DFT results

- Zr3GaH (Pm-3m): linear response in PBEsol electron-phonon interaction constant λ 0.61
- cubic Cu₃LiN (Pm3̄m): r2SCAN meta-GGA density ρ 6.12 g/cm3, E_hull (compound itself excluded from the hull) 289 meV atom⁻¹, cohesive energy of the solid 3.48 eV per atom, density of states at the Fermi level 0.28 per eV per atom